First-principles data

Formula & Symmetry & Method & Remark & Calculated energy band gap [eV] \\
\hline
Th3ZrO8 & Pm-3m & r2SCAN & - & 4.11 \\
Mg2Pt & I4/mcm & r2SCAN & - & 0.00 \\
Dy2MgPd2 & P4/mbm & r2SCAN & 4f levels left out & 0.00 \\
rhombohedral TlNbF₆ & R3̄ & r2SCAN & - & 4.52 \\